TlCoF5 [C2/c] was studied in r2SCAN+U shifted to the HSE06 gap, where its computed onset above band gap equals 0.68 eV, its onset of direct absorption at 10 per μm equals 3.87 eV, its direct absorption at 589 nm equals 0.025 per μm and its efficiency of an ideal solar cell 0.5 μm thick by direct absorption equals 9.3 %.

CsCuZrSeS2 [Cmcm] was studied in r2SCAN+rVV10 shifted to the HSE06 gap, where its computed onset above band gap equals 0.04 eV, its onset of direct absorption at 10 per μm equals 2.50 eV, its direct absorption at 589 nm equals 5.3 per μm and its efficiency of an ideal solar cell 0.5 μm thick by direct absorption equals 27.8 %.

La2Mo2O7 [I41/a, no. 88] was studied in r2SCAN+U shifted to the HSE06 gap, where its computed onset above band gap equals 0.45 eV, its onset of direct absorption at 10 per μm equals 1.43 eV, its direct absorption at 589 nm equals 11 per μm and its efficiency of an ideal solar cell 0.5 μm thick by direct absorption equals 18.6 %.

Within r2SCAN+U+rVV10 shifted to the HSE06 gap, KTlFeBr5 [C2/c, no. 15] is found to have a computed onset above band gap of 0.02 eV, an onset of direct absorption at 10 per μm of 2.64 eV, a direct absorption at 589 nm of 0.00 per μm and an efficiency of an ideal solar cell 0.5 μm thick by direct absorption of 11.5 %.